| Formula | Space group | Case | Theory | Remark | Result |
|---|---|---|---|---|---|
| MgZnSn4O10 | Amm2 | substitutional Ga on the Sn site (site 1 of 2), 1-in-12 replacement | PBE+D3(BJ) | doubtful | total spin magnetic moment of the cell 0.998 μ_B |
| In3Ga3As5Sb | P3m1 | neutral Ga monovacancy (site 2 of 3), 36-atom supercell | LDA | doubtful: the moment doesn't fit the electron count, so bands are partly filled on this k-mesh | total spin magnetic moment of the cell 0.616 μ_B; highest spin magnetic moment among all atomic sites 0.111 μ_B |
| PbGe3O8 | Immm | neutral Ge monovacancy (site 1 of 2), 24-atom supercell | PBEsol | doubtful: the moment doesn't fit the electron count, so bands are partly filled on this k-mesh | total spin magnetic moment of the cell 2.528 μ_B; highest spin magnetic moment among all atomic sites 0.353 μ_B |
| Ge3N4 | I-43d | neutral N interstitial, 28-atom cell | PBEsol | - | total spin magnetic moment of the cell 1 μ_B; highest spin magnetic moment among all atomic sites 0.301 μ_B |
| CaZnF4 | Cmmm | substitutional Al on the Ca site, 1-in-4 replacement | PBEsol | doubtful | total spin magnetic moment of the cell 0.077 μ_B; highest spin magnetic moment among all atomic sites 0.011 μ_B |
| smithsonite (ZnCO3) | - | substitutional Sb on the Zn site, 1-in-6 replacement | PBE | - | total spin magnetic moment of the cell 1 μ_B; highest spin magnetic moment among all atomic sites 0.378 μ_B |
| TiSiO4 | C2 | substitutional Nb on the Ti site, 1-in-6 replacement | PBEsol+U | - | total spin magnetic moment of the cell 1 μ_B; highest spin magnetic moment among all atomic sites 0.466 μ_B |
| wurtzite GaN | P6_3mc | neutral N self-interstitial, 36-atom supercell | PBE | - | total spin magnetic moment of the cell 1 μ_B; highest spin magnetic moment among all atomic sites 0.210 μ_B |